DFT results

When a nearest-neighbor B_Si–v_O pair in α-quartz silica (P3221, #154) (net spin 0 μB at charge +1 and 1 μB at charge 0, in a metastable form at charge 0) is calculated with HISS (remark: one vibration describes it poorly; such values missed their lab check), the Huang–Rhys factor S for relaxation in charge state +1 from the geometry of charge state 0 is 88, the effective phonon energy ħΩ in charge state +1, along the +1/0 configuration coordinate is 33 meV, the effective phonon energy ħΩ in charge state 0, along the +1/0 configuration coordinate is 17 meV and the emission FWHM at 0 K for hole capture in charge state 0 is 0.54 eV.
We ran a collision-limit estimate on ωB97M-V//PBE0-D3(BJ) on the gas-phase reaction Si(NH2)3(NMe2) → Si(NH2)3 + NMe2 (remark: not checked against measurements) and found that its log10 of an upper bound on the high-pressure rate constant in s⁻¹ at 200 °C is -25.9, its log10 of an upper bound on the high-pressure rate constant in s⁻¹ at 300 °C is -17.8 and its log10 of an upper bound on the high-pressure rate constant in s⁻¹ at 400 °C is -12.2.
We ran r2SCAN+rVV10 on tetrakis(tert-butoxo)hafnium adsorbed on a full inhibitor layer of acetic acid (bound by AcOH → C2H3O2* + ½ H2; 7.6 per nm²), less one molecule per cell, on clean Ru(0001) (1.57 nm² cell) (remark: not checked against measurements) and found that its energy change on adsorption of the intact molecule (negative if bound) is -0.76 eV.
We ran r2SCAN meta-GGA on a Zn atom (bonded to 5 O; to 4 O without the defect; 3.38 Å from the defect) at interstitial H (charge -1; as a hydroxyl; nearest metals Zn at 2.2 Å, Zn at 2.3 Å, In at 2.5 Å, Zn at 2.7 Å and Zn at 2.9 Å) in amorphous indium gallium zinc oxide with an atomic ratio of In:Ga:Zn = 1:1:4 (remark: not checked against measurements; a learned potential made the glass; metals trap two of the electrons, and in HSE06 such forms are almost never as stable as charge +1; includes a lasting rearrangement of the glass; without the cell's charged background, about 0.2 eV higher per unit of positive charge; with the core hole its sign may differ) and found that its initial-state zinc 1s core-electron binding energy minus its mean value in the film without defects is -0.16 eV and its ΔE_B(Zn 1s, initial state) with respect to the same site in the defect-free cell is -0.42 eV.
When tetrakis(dimethylamido)hafnium adsorbed on a full inhibitor layer of methanesulfonic acid (bound by MeSO3H → CH3SO3* + ½ H2; 5.4 per nm²), less one molecule per cell, on clean Cu(111) (1.48 nm² cell) is calculated with optB88-vdW//r2SCAN+rVV10 (remark: not checked against measurements; the inhibitors move aside, over an unknown barrier; the reference layer relaxed to a lower form), the energy change on adsorption of the intact molecule (negative if bound) is -1.56 eV.
When gas-phase ligand exchange between MoCl4 and Al(CH3)3 to form Mo(CH3)Cl3 and Al(CH3)2Cl is calculated with PBE0-D3(BJ) on a saddle from the learned potential OrbMol-v2 (remark: not checked against measurements; DFT didn't confirm this saddle), the transition-state electronic energy relative to the separated reactants (triplet path, step 2 of 2) is -89.3 kJ/mol.
When a surface Zr atom (bonded to 6 O, and to N of the adsorbate; 1.5 Å below the adsorbate-free surface's top heavy atom; one of 2 alike) beside the adsorbed product of the step O-H* + Zr(NEtMe)4 → O-Zr(NEtMe)3* + HNEtMe on hydroxylated monoclinic ZrO2 (-111) facet with 4.5 μ-OH groups per nm² (coverage 0.75 per nm²) is calculated with PBEsol ΔSCF on r2SCAN+rVV10 geometries (remark: its lab check passed, but had no case like this; its calibration, in a metal, may not carry over; the product may have lower forms; less sure for a transition metal in a compound), the zirconium 3d5/2 ionisation energy referred to the adsorbate-free surface's vacuum level after calibration against a single measured line is 185.74 eV.
When an N vacancy near the Si3N4/polar-GaN interfaces (6.0 Å into the GaN from interface 2, the N face, (000-1), of GaN against Si3N4, at a site bonded to 4 Ga) is calculated with HSE06 hybrid DFT (remark: one site in one model), the total spin moment in charge state +1 is 0.00 Bohr magnetons and the shortest Ga–Ga internuclear distance across the vacancy with defect charge q = +1 is 3.10 angstrom.
When vanadium on Hf's site in free-standing monolayer 1T-HfSe2 is calculated with HSE06 hybrid DFT (remark: such sites, shapes and spins missed their lab check), the μ_spin, net, at charge -1 is 2 Bohr magnetons, the nearest-neighbor V–Se distance in charge state -1 is 2.62 angstrom, the Bader charge of the V atom in charge state -1 is 1.47 e, the μ_spin, net, at charge -2 is 3 Bohr magnetons, the nearest-neighbor V–Se distance in charge state -2 is 2.69 angstrom and the Bader charge of the V atom in charge state -2 is 1.25 e.
We ran r2SCAN with a full core hole on an O atom (neighbours Ga at 1.87 Å (which has 4 O), In at 2.07 Å (5 O), In at 2.13 Å (4 O); 3.26 Å from the defect) at an O vacancy (charge 0; the missing O was bonded to 2 In and 1 Ga; nearest metals In at 1.9 Å, In at 1.9 Å, Ga at 3.0 Å, In at 3.1 Å and Ga at 3.5 Å) in amorphous InGaZnO4 (a-InGaZnO4) (remark: such values missed their lab check; a learned potential made the glass) and found that its change in oxygen K-edge X-ray absorption onset energy from that of the same atom without the defect is -0.86 eV and its shift of the intensity-weighted mean energy of the O K-edge absorption vs. the same atom with the defect absent is 0.25 eV.
We ran ωB97M-V//r2SCAN+rVV10 on the reaction PH3(g) + H* → PH2* + H2(g) (exchange with a surface group; the two bonds swap partners) at a surface Si atom on hydrogen-terminated Si(001)-2×1 surface, in-plane strain +3.0% (positive = tensile) (2.51 nm² cell) (remark: not checked against measurements) and found that its reactant adsorption energy (negative if bound) is -0.33 eV, its E_rxn (separated products vs. separated reactants) is -0.20 eV, its reaction energy excluding product desorption (separated reactants to adsorbed products) is -0.24 eV and its desorption energy of the gas-phase product is 0.04 eV.
We ran rev-vdW-DF2 on *CH3NH2 → *CH3NH + *H on t-MoSi2(112) (tetragonal phase, Si-terminated) (remark: not checked against measurements) and found that its surface reaction energy ΔE, each adsorbate in its own cell is -0.46 eV.
We ran r2SCAN ΔSCF on r2SCAN+rVV10 geometries on a surface Hf atom (bonded to 6 O, and to N of the adsorbate; 0.8 Å below the adsorbate-free surface's top heavy atom; one of 2 alike) beside intact adsorbed HfCp(NMe2)3 on clean m-HfO2(-111) (coverage 0.76 per nm²) (remark: its lab check passed, but had no case like this; its calibration, in a metal, may not carry over; less sure for a transition metal in a compound) and found that its hafnium 4f7/2 ionisation energy referred to the adsorbate-free surface's vacuum level after calibration against a single measured line is 21.33 eV.
We ran r2SCAN + T-matrix and Boltzmann transport on Mo_Al in zinc blende aluminum phosphide (charge +1, 2 unpaired electrons, no free-carrier scattering, 1e20 defects/cm³) (remark: this method missed its lab check on dopants that give free carriers; the defect's scattering is probably a little low; leaves out scattering by the defect's spin or reorientation) and found that its lattice thermal conductivity κ_L at 300 K for a boundary mean free path of 20 nm is 10.8 W m⁻¹ K⁻¹, its lattice thermal conductivity κ_L at 300 K for a boundary mean free path of 100 nm is 20.9 W m⁻¹ K⁻¹ and its lattice thermal conductivity κ_L at 300 K for a boundary mean free path of 1000 nm is 33.3 W m⁻¹ K⁻¹.
We ran HSE06+D3(BJ) on an O dangling bond (backed by two Hf) near the interface of amorphous HfO2 on monolayer MoS2 (1.2 Å into the amorphous HfO2 from interface 1) (remark: one site in one model) and found that its total spin moment in charge state 0 is 1 Bohr magnetons, its d_min of the O atom (bond to Hf, q = 0) is 2.077 angstrom, its partial charge of the oxygen atom from intrinsic atomic orbitals, charge state 0 is -0.52 e and its Hirshfeld spin on the main spin-bearing atom, O, q = 0 is 0.71 Bohr magnetons.
We ran PBEsol on r2SCAN+rVV10 geometries on Ba_Hf at the 180° domain wall on (010) in polar orthorhombic Hf0.5Zr0.5O2 (space group Pca2_1) (with the tetragonal pattern reversed and the polar layers in register, which is locally Pbca, cations ordered in planes that alternate along c, charge -2, defect at (0, 0, 0) of the non-polar parent's cell, one defect per 53 Å² of wall, wall moving with oxygen crossing the cation plane) (remark: not checked against measurements; uncorrected for its images' field, which can attract the wall) and found that its E_b (wall step through the defect, easier direction) is 0.600 eV, its ΔE‡ of the domain-wall step through the defect, harder direction is 0.736 eV, its highest overall energy barrier for domain-wall motion past the defect in the easier direction is 0.887 eV and its ΔE_barrier for the DW to pass the defect, overall, harder direction is 1.027 eV.
When a free pair of neutral vanadium and rhenium atoms (lowest electronic state found, relative to the separate atoms) is calculated with scalar-relativistic Hartree-Fock (remark: not checked against measurements; lacks spin-orbit coupling, which matters here), the pair potential V(r) at r = 1 Å is 130.7 eV, the pair potential V(r) at r = 1.1 Å is 78.98 eV, the pair potential V(r) at r = 1.2 Å is 48.06 eV, the pair potential V(r) at r = 1.3 Å is 29.67 eV, the pair potential V(r) at r = 1.4 Å is 19.04 eV and the pair potential V(r) at r = 1.5 Å is 12.80 eV.
When gaseous RuClBr2⁺ (triplet, cation of: dibromochlororuthenium) is calculated with B2GP-PLYP-D3(BJ)//ωB97X-D3(BJ) (remark: a ground state's spin is unsure), the electronic energy of the quintet relative to the triplet is 0.17 eV.
When a free pair of neutral germanium and lead atoms (lowest electronic state found, relative to the separate atoms) is calculated with scalar-relativistic CCSD(T) (remark: not checked against measurements; lacks spin-orbit coupling, which matters here), the pair potential V(r) at r = 1.8 Å is 4.260 eV, the pair potential V(r) at r = 2 Å is 0.397 eV, the pair potential V(r) at r = 2.2 Å is -1.425 eV and the pair potential V(r) at r = 2.4 Å is -2.104 eV.
We ran scalar-relativistic MP2 on a free pair of neutral technetium and tantalum atoms (lowest electronic state found, relative to the separate atoms) (remark: not checked against measurements; lacks spin-orbit coupling, which matters here; less sure, as one determinant describes the pair poorly; far from CCSD(T), as second order isn't enough) and found that its pair potential V(r) at r = 1.4 Å is 17.03 eV and its pair potential V(r) at r = 1.5 Å is 5.041 eV.
We ran DD-RSH-CAM on Pd_Ga in alpha-gallium oxide and found that its zero-phonon line energy E_ZPL for capture of a hole by the defect with charge 0 is 3.26 eV, its structural relaxation energy after a defect of charge 0 captures a hole is 1.28 eV, its mean phonon energy of the q → q + 1 hole-capture transition with q = 0 is 65 meV, its lower bound on the HR factor for hole capture at charge 0 is 19.8, its classical barrier ΔE_b for non-radiative hole capture in the 0 charge state is 0.77 eV and its free-to-bound emission peak (radiative hole capture, initial q = 0) is 1.98 eV.
When gaseous NiH(EtCp) is calculated with r2SCAN-D4//ωB97X-D3(BJ) (remark: the singlet is spin-contaminated, so the true gap may be twice this), the singlet–triplet energy difference (singlet minus triplet) is 26.2 kJ mol⁻¹.
We ran RPBE on rescaled r2SCAN geometries on a free-standing 1.16 nm thick (100) film of Ir (Fm-3m) (6 atomic layers, 300 K, current along [011]) (remark: not checked against measurements) and found that its width-normalised Sharvin conductance G_Sh/W is 25.3 G₀/nm, its ballistic conductance normalised to cross-sectional area is 1.68 ×10¹⁵ S/m², its conductance per unit cross section relative to bulk in the ballistic limit is 0.843 and its σ/σ_bulk (same constant τ) is 0.679.
When the C2H4⁺ + NbF5 + 2e⁻ fragmentation channel of gas-phase NbF5(C2H4) under electron impact is calculated with PBE0-D3(BJ)//ωB97X-D3(BJ) (remark: not checked against measurements), the thermodynamic threshold energy at 0 K is 10.54 eV.